TaVNbRu (P4mm) by HSEsol (remark: without LO-TO splitting) → top zone-centre optical mode 298 cm⁻¹
ZnTl2SnAs4 (I-42m) by PBEsol → average volume per atom 27.5 Å3/atom
Ni3Sn-type Ni3In, ε_biax = +3% in the (11-20) plane by PBEsol → density of states within about 0.2 eV of the Fermi energy 1.170 states/eV per atom, DOS spin polarization near EF -40.69 %, maximum local spin moment 0.203 μB, energy difference ΔE with respect to the unstrained lattice 19.14 meV atom⁻¹, mean in-plane stress (negative in compression) 7.944 GPa
Al4NP2As (R3m), under 6 GPa pressure by r2SCAN → calculated E_gap 0.34 eV